Calculated properties

derived from our DFT code (r2SCAN) and from the RPA on formation and cohesion (on r2SCAN's orbitals) run on In2Ba in Imma finished: discrepancy in energy of formation between the random-phase approximation and the exchange-correlation functional = 0.09 eV atom⁻¹
derived from our DFT code (r2SCAN) and from the RPA on formation and cohesion (on r2SCAN's orbitals) run on TaAgO3 in R-3c finished: discrepancy in energy of formation between the random-phase approximation and the exchange-correlation functional = 0.03 eV atom⁻¹
derived from our DFT code (r2SCAN) and from the RPA on formation and cohesion (on r2SCAN's orbitals) run on ferroelectric TaLiO3 in R3c finished: discrepancy in energy of formation between the random-phase approximation and the exchange-correlation functional = 0.05 eV atom⁻¹
derived from our DFT code (r2SCAN) and from the RPA on formation and cohesion (on r2SCAN's orbitals) run on calcite-type NaNO3 finished: discrepancy in energy of formation between the random-phase approximation and the exchange-correlation functional = 0.07 eV atom⁻¹
derived from our DFT code (r2SCAN) and from the RPA on formation and cohesion (on r2SCAN's orbitals) run on RhB in I4_1md finished: discrepancy in energy of formation between the random-phase approximation and the exchange-correlation functional = 0.05 eV atom⁻¹
derived from VASP (SCAN) and from the RPA on formation and cohesion (on r2SCAN's orbitals) run on AlLa3O in Pm-3m finished: discrepancy in energy of formation between the random-phase approximation and the exchange-correlation functional = 0.07 eV atom⁻¹
derived from our DFT code (r2SCAN) and from the RPA on formation and cohesion (on r2SCAN's orbitals) run on Pt2CaSi in Cmcm finished: discrepancy in energy of formation between the random-phase approximation and the exchange-correlation functional = 0.11 eV atom⁻¹
derived from our DFT code (r2SCAN) and from the RPA on formation and cohesion (on r2SCAN's orbitals) run on SrScZrAs3 in P21/m finished: discrepancy in energy of formation between the random-phase approximation and the exchange-correlation functional = 0.11 eV atom⁻¹
derived from our DFT code (r2SCAN) and from the RPA on formation and cohesion (on r2SCAN's orbitals) run on NbO-type ReN finished: discrepancy in energy of formation between the random-phase approximation and the exchange-correlation functional = 0.14 eV atom⁻¹
derived from our DFT code (r2SCAN) and from the RPA on formation and cohesion (on r2SCAN's orbitals) run on Os3Zr5C in P4/mmm finished: discrepancy in energy of formation between the random-phase approximation and the exchange-correlation functional = 0.04 eV atom⁻¹
derived from VASP (SCAN) and from the RPA on formation and cohesion (on r2SCAN's orbitals) run on AlHf3N in Cmcm finished: discrepancy in energy of formation between the random-phase approximation and the exchange-correlation functional = 0.06 eV atom⁻¹
derived from VASP (BEEF-vdW) and from the RPA on formation and cohesion (on r2SCAN's orbitals) run on WTi in Fd-3m finished: discrepancy in energy of formation between the random-phase approximation and the exchange-correlation functional = 0.04 eV atom⁻¹